Computed values

Within PBEsol, an atomically thin sheet of WSeTe is found to have an average nearest-neighbor distance of 2.594 Å, a thickness t measured between outermost atomic centres of 3.492 Å, a cell parameter a of 3.383 Å and an average distance from the W site to its 6 nearest neighbors of 2.621 Å.
Within PBE, gray antimony (Sb) (+3.6% biaxial strain in the (0001) plane, other dimensions held) is found to have an average nearest-neighbor distance of 3.004 Å, a minimum distance from Sb to its nearest neighbors of 3.004 Å and a distance from Sb to its farthest first-shell neighbor of 3.004 Å.
CdAg3 (Pnnm, #58) (+1% biaxial strain in the (100) plane, other dimensions held) was studied in PBEsol, where its average nearest-neighbor distance equals 2.900 Å, its minimum distance from Ag to its nearest neighbors equals 2.900 Å and its distance from Ag to its farthest first-shell neighbor equals 2.972 Å.
Within PBEsol, Ta2MoVC4 (R-3m) (+1.5% biaxial strain in the (0001) plane, other dimensions held) is found to have an average nearest-neighbor distance of 2.184 Å, a minimum distance from C to its nearest neighbors of 2.152 Å and a distance from C to its farthest first-shell neighbor of 2.222 Å.
GeSi5 (Pm, #6) (+1.2% shear strain between [010] and [001]) was studied in PBEsol, where its average nearest-neighbor distance equals 2.358 Å, its minimum distance from Ge to its nearest neighbors equals 2.382 Å and its distance from Ge to its farthest first-shell neighbor equals 2.395 Å.
BiRu2AsO6 (R3) (+1% biaxial strain in the (0001) plane, other dimensions held) was studied in PBEsol, where its average nearest-neighbor distance equals 2.035 Å, its minimum distance from As to its nearest neighbors equals 1.988 Å and its distance from As to its farthest first-shell neighbor equals 1.988 Å.
Within PBEsol, In2AsSb (R3m) (+2% uniaxial strain along [1-100], other dimensions held) is found to have an average nearest-neighbor distance of 2.712 Å, a minimum distance from In to its nearest neighbors of 2.643 Å and a distance from In to its farthest first-shell neighbor of 2.842 Å.
SnAlLi5Ag (R3m, #160) (-2.4% uniaxial strain along [0001], other dimensions held) was studied in PBEsol, where its average nearest-neighbor distance equals 2.681 Å, its minimum distance from Al to its nearest neighbors equals 2.597 Å and its distance from Al to its farthest first-shell neighbor equals 2.781 Å.
silver cobalt oxide (AgCoO2) (R-3m, #166) (+1.5% uniaxial strain along [0001], other dimensions held) was studied in PBEsol, where its average nearest-neighbor distance equals 1.962 Å, its minimum distance from Ag to its nearest neighbors equals 2.152 Å and its distance from Ag to its farthest first-shell neighbor equals 2.152 Å.
GaCu6Ge (Pmm2, #25) (on the lattice of Cu6GaSn) was studied in PBEsol, where its average nearest-neighbor distance equals 2.610 Å and its average distance from the Ge site to its 12 nearest neighbors equals 2.639 Å.
Within PBE+D3(BJ), Br2Cl3F3 (Cm, #8) (-3.6% uniaxial strain along [010], other dimensions held) is found to have an average nearest-neighbor distance of 2.053 Å, a minimum distance from Br to its nearest neighbors of 1.916 Å and a distance from Br to its farthest first-shell neighbor of 2.207 Å.
Within PBEsol, Ta3CN2 (Imm2) (+1.12% shear strain between [001] and [100]) is found to have an average nearest-neighbor distance of 2.085 Å, a minimum distance from Ta to its nearest neighbors of 2.036 Å and a distance from Ta to its farthest first-shell neighbor of 2.191 Å.